Computed values

Task: estimate the r2SCAN+rVV10 with HSE06 band edges result for the P63/mmc K3Sb(0001)/Fm-3m RbH(100) interface.
Answer: valence band offset (K3Sb relative to RbH) 2.10 eV and conduction band offset (K3Sb relative to RbH) -0.938 eV

Q: What does r2SCAN+rVV10 with HSE06 band edges give for the P63mc CdSe(0001)A/R-3m Bi2GeTe4(0001) interface?
A: The valence band offset (CdSe relative to Bi2GeTe4) is -0.116 eV and the conduction band offset (CdSe relative to Bi2GeTe4) is 0.998 eV.

Task: estimate the r2SCAN+rVV10 with HSE06 band edges result for P63/mmc CaIn2P2(0001) on P63/mmc SrIn2P2(0001), fit 2.
Answer: valence band offset (CaIn2P2 relative to SrIn2P2) 0.0425 eV and conduction band offset (CaIn2P2 relative to SrIn2P2) 0.181 eV

Q: What does r2SCAN+rVV10 with HSE06 band edges give for the R-3m RbNdS2(10-14)/R-3m RbHoSe2(10-14) interface (remark: 4f levels left out)?
A: The valence band offset (RbNdS2 relative to RbHoSe2) is -0.931 eV and the conduction band offset (RbNdS2 relative to RbHoSe2) is -0.419 eV.

Q: What does r2SCAN+rVV10 with HSE06 band edges give for the Fm-3m K2PtCl6(111)/Fm-3m Tl2PtCl6(111) interface?
A: The valence band offset (K2PtCl6 relative to Tl2PtCl6) is -0.333 eV and the conduction band offset (K2PtCl6 relative to Tl2PtCl6) is 0.0312 eV.

Task: estimate the r2SCAN+rVV10 with HSE06 band edges result for the P-3m1 BaMg2As2(10-11)/P-3m1 SrMg2As2(10-11) interface.
Answer: valence band offset (BaMg2As2 relative to SrMg2As2) 0.0332 eV and conduction band offset (BaMg2As2 relative to SrMg2As2) -0.251 eV

Task: estimate the r2SCAN+rVV10 with HSE06 band edges result for the R-3c GaF3(01-12)/4H SiC(11-20) interface.
Answer: valence band offset (GaF3 relative to SiC) -3.57 eV and conduction band offset (GaF3 relative to SiC) 1.05 eV

Task: estimate the r2SCAN+rVV10 with HSE06 band edges result for the Pm-3m KMgF3(110)/Pnma La2TiO5(001) interface.
Answer: valence band offset (KMgF3 relative to La2TiO5) -3.36 eV and conduction band offset (KMgF3 relative to La2TiO5) 1.34 eV

Task: estimate the r2SCAN+rVV10 with HSE06 band edges result for the P63/mmc BN(0001)/Fm-3m Mg2Si(111) interface.
Answer: valence band offset (BN relative to Mg2Si) -3.71 eV and conduction band offset (BN relative to Mg2Si) 1.27 eV

Q: What does r2SCAN+rVV10 with HSE06 band edges give for the Pnma CaTiO3(001)/P21/c LaTaO4(100) interface?
A: The valence band offset (CaTiO3 relative to LaTaO4) is -0.217 eV and the conduction band offset (CaTiO3 relative to LaTaO4) is -1.29 eV.

Q: What does r2SCAN+rVV10 with HSE06 band edges give for the P-3m1 MgBr2(0001)/P-3m1 CaZn2P2(0001) interface?
A: The valence band offset (MgBr2 relative to CaZn2P2) is -4.03 eV and the conduction band offset (MgBr2 relative to CaZn2P2) is -0.0691 eV.

Q: What does r2SCAN+rVV10 with HSE06 band edges give for the P31c Si3N4(10-10)/F-43m ZnSe(110) interface?
A: The valence band offset (Si3N4 relative to ZnSe) is -1.17 eV and the conduction band offset (Si3N4 relative to ZnSe) is 2.63 eV.

Q: What does r2SCAN+rVV10 with HSE06 band edges give for the Fm-3m CaS(100)/P21/c Ca3WO6(001) interface?
A: The valence band offset (CaS relative to Ca3WO6) is 2.04 eV and the conduction band offset (CaS relative to Ca3WO6) is 0.814 eV.

Q: What does r2SCAN+rVV10 with HSE06 band edges give for the Fm-3m MgO(100)/P3121 Te(10-10) interface?
A: The valence band offset (MgO relative to Te) is -1.79 eV and the conduction band offset (MgO relative to Te) is 4.49 eV.

Task: estimate the r2SCAN+rVV10 with HSE06 band edges result for the R-3c Al2O3(0001)/P63/mmc WS2(0001) interface, lattice match 2.
Answer: valence band offset (Al2O3 relative to WS2) -1.76 eV and conduction band offset (Al2O3 relative to WS2) 4.93 eV

Task: estimate the r2SCAN+rVV10 with HSE06 band edges result for the P63/mmc BN(0001)/Fm-3m CaTe(100) interface.
Answer: valence band offset (BN relative to CaTe) -2.14 eV and conduction band offset (BN relative to CaTe) 1.35 eV

Q: What does r2SCAN+rVV10 with HSE06 band edges give for the P-6m2 GaSe(0001)/P-3m1 La2O3(0001) interface?
A: The valence band offset (GaSe relative to La2O3) is 0.697 eV and the conduction band offset (GaSe relative to La2O3) is -2.80 eV.

Task: estimate the r2SCAN+rVV10 with HSE06 band edges result for the Fm-3m PbF2(111)/Fm-3m BaF2(111) interface.
Answer: valence band offset (PbF2 relative to BaF2) 2.14 eV and conduction band offset (PbF2 relative to BaF2) -1.27 eV

Task: estimate the r2SCAN+rVV10 with HSE06 band edges result for the Fm-3m SrF2(111)/R3m InSe(0001) interface, lattice match 2.
Answer: valence band offset (SrF2 relative to InSe) -3.80 eV and conduction band offset (SrF2 relative to InSe) 4.15 eV

Q: What does r2SCAN+rVV10 with HSE06 band edges give for R-3m NaHoS2(10-14) on F-43m AlP(110) (remark: 4f levels left out)?
A: The valence band offset (NaHoS2 relative to AlP) is -1.46 eV and the conduction band offset (NaHoS2 relative to AlP) is -0.616 eV.

Task: estimate the r2SCAN+rVV10 with HSE06 band edges result for the Pm-3m KMgF3(100)/P-4m2 AlGaAs2(001) [zincblende (100)] interface.
Answer: valence band offset (KMgF3 relative to AlGaAs2) -5.11 eV and conduction band offset (KMgF3 relative to AlGaAs2) 2.94 eV

Q: What does r2SCAN+rVV10 with HSE06 band edges give for P63mc AlN(11-20) on Cmcm Ta3N5(110)?
A: The valence band offset (AlN relative to Ta3N5) is -0.572 eV and the conduction band offset (AlN relative to Ta3N5) is 2.84 eV.

Q: What does r2SCAN+rVV10 with HSE06 band edges give for the Fm-3m MgS(100)/F-43m ZnS(110) interface?
A: The valence band offset (MgS relative to ZnS) is -0.339 eV and the conduction band offset (MgS relative to ZnS) is 0.0915 eV.

Q: What does r2SCAN+rVV10 with HSE06 band edges give for the Fm-3m SrF2(111)/P63mc CdS(10-10) interface?
A: The valence band offset (SrF2 relative to CdS) is -3.65 eV and the conduction band offset (SrF2 relative to CdS) is 3.23 eV.

Task: estimate the r2SCAN+rVV10 with HSE06 band edges result for the Fm-3m CaF2(111)/Amm2 BaTiO3(100) interface, lattice match 3.
Answer: valence band offset (CaF2 relative to BaTiO3) -2.10 eV and conduction band offset (CaF2 relative to BaTiO3) 3.88 eV

Task: estimate the r2SCAN+rVV10 with HSE06 band edges result for the Fm-3m RbI(110)/Pnma BaI2(101) interface, lattice match 3.
Answer: valence band offset (RbI relative to BaI2) -0.175 eV and conduction band offset (RbI relative to BaI2) 0.534 eV

Q: What does r2SCAN+rVV10 with HSE06 band edges give for the Pnma SrHfO3(010)/Pnma CaZrO3(010) interface?
A: The valence band offset (SrHfO3 relative to CaZrO3) is 0.278 eV and the conduction band offset (SrHfO3 relative to CaZrO3) is 0.388 eV.

Task: estimate the r2SCAN+rVV10 with HSE06 band edges result for the Fm-3m RbI(100)/Pmc21 ScAlN2(010) [wurtzite (10-10)] interface.
Answer: valence band offset (RbI relative to ScAlN2) -1.72 eV and conduction band offset (RbI relative to ScAlN2) -1.32 eV

Task: estimate the r2SCAN+rVV10 with HSE06 band edges result for C2/m Al2O3(100) on P42/nmc HfO2(001).
Answer: valence band offset (Al2O3 relative to HfO2) 1.15 eV and conduction band offset (Al2O3 relative to HfO2) 1.49 eV

Task: estimate the r2SCAN+rVV10 with HSE06 band edges result for the I4/mcm RbN3(100)/R-3m SnSb2Te4(0001) interface.
Answer: valence band offset (RbN3 relative to SnSb2Te4) -1.45 eV and conduction band offset (RbN3 relative to SnSb2Te4) 3.90 eV

Task: estimate the r2SCAN+rVV10 with HSE06 band edges result for the Pnma GdAlO3(100)/Pm-3m BaSnO3(110) interface (remark: 4f levels left out).
Answer: valence band offset (GdAlO3 relative to BaSnO3) 0.563 eV and conduction band offset (GdAlO3 relative to BaSnO3) 4.81 eV

Task: estimate the r2SCAN+rVV10 with HSE06 band edges result for the Pm-3m TlBr(110)/Fd-3m Si(110) interface.
Answer: valence band offset (TlBr relative to Si) -1.34 eV and conduction band offset (TlBr relative to Si) -0.606 eV